Computed values

formula, symmetry, case, theory, remark, result
α-Al₂O₃, -, "Se_O, overall spin moment 0 μB when the defect charge is +6, 1 μB when it is +5", DFT (r2SCAN), it has rearranged away from the named sites; an unsure charge correction; one charge would lose its carrier to a band; this method missed its lab check, transition level ε(6+/5+) measured from the VBM -0.70 eV; transition level ε(6+/5+) measured down from the CBM 7.85 eV
gas-phase DI channel e⁻ + SiFBrI₂ → 2e⁻ + SiFI₂⁺ + Br, -, -, r2SCAN-D4//ωB97X-D3(BJ), not checked against measurements, 0 K thermochemical limit for the reaction 11.37 eV
AlI₃* on Al/Ni-terminated NiAl(110) precovered with 12.8 Al*/nm², -, surface cell area 0.94 nm², RPBE//rev-vdW-DF2, the same calculation in rev-vdW-DF2 missed its lab check on clean surfaces, adsorption energy ΔE_ads (exothermic negative) -0.93 eV
"tetragonal (P42/nmc) phase of ZrO₂ doped with Fe on 18.8% of cation sites, with 4.69% of the O sites vacant for charge compensation", -, "unstressed, disorder represented by a single Zr₂₆Fe₆O₆₁ quasirandom cell", DFT-PBEsol, "the same calculation in r2SCAN+rVV10 missed its lab check; the tetragonal cell is distorted, and is tetragonal only on average", mean static dielectric constant at fixed strain 39.8; smallest eigenvalue of the static εr tensor at zero strain change 26.9; intermediate principal static dielectric constant (strain-clamped) 36.9; highest principal component of the static clamped-strain permittivity 55.6
isolated neutral Ne–Xe diatomic system, -, "lowest electronic state found, unrestricted calculation", scalar-relativistic r2SCAN, -, expectation value of S² at a separation of 0.5 Å 2.02; expectation value of S² at a separation of 0.6 Å 0.00; expectation value of S² at a separation of 0.7 Å 0.00; expectation value of S² at a separation of 0.8 Å 0.00; expectation value of S² at a separation of 0.9 Å 0.00; expectation value of S² at a separation of 1 Å 0.00
IrAl, #221, "F diffusing interstitially, p(F₂) = 1 bar, dilute-solution approximation, compound formation neglected", RPBE + harmonic transition-state theory on rescaled r2SCAN geometries and vibrations, "not checked against measurements; the real crystal is probably full of vacancies, unlike this ideal one", log₁₀[Φ/(atoms m⁻¹ s⁻¹)] at 100 °C -15.4; log₁₀[Φ/(atoms m⁻¹ s⁻¹)] at 400 °C -0.5; log₁₀[Φ/(atoms m⁻¹ s⁻¹)] at 800 °C 6.5
SrSn, #63, axis convention c < a < b, r2SCAN + Boltzmann transport with electron-phonon scattering, this method missed its lab check on Hall coefficients for a constant mean free path; so anisotropic that a polycrystal's value can lie far from the mean, "normal Hall coefficient at 295 K (low field along a, negative for n-type conduction) -13.4 ×10⁻¹⁰ m³/C; weak-field ordinary Hall coefficient at 295 K with the magnetic field along the b axis 15.9 ×10⁻¹⁰ m³/C; ordinary Hall coefficient R0 in the low-field limit (T = 295 K, H ∥ c, negative for electrons) -0.049 ×10⁻¹⁰ m³/C; low-field ordinary Hall constant at 295 K, averaged over field directions (positive if hole-like) 0.823 ×10⁻¹⁰ m³/C"
wurtzite AlN with 8.33% Ca and 8.33% Sn on the cation sublattice, -, "unstressed, disorder represented by a single Al₄₀Ca₄Sn₄N₄₈ quasirandom cell", hybrid DFT (HSE06), the same calculation in r2SCAN+rVV10 missed its lab check, electromechanical coupling factor kt² 7.4 %